| Crystal | Symmetry | System | Method | Calculated gap between filled and empty levels [eV] |
|---|---|---|---|---|
| AuGaTe2 | I-42d | Hg replacing Ga (Hg_Ga), 1 out of 8 | PBEsol | 0.000 |